crystal & space group & system & method & calculated VBM–CBM gap [eV] & measured \\
\hline
tantalum pentoxide & Cmmm & uniaxially strained by +1.5% along [001] & HSE06@PBE & 3.90 & unstrained Ta2O5 (phase not stated): band gap 4.2 eV (300 K) \\
WMo3S12 & Pm & - & HSE06@PBE & 1.63 & - \\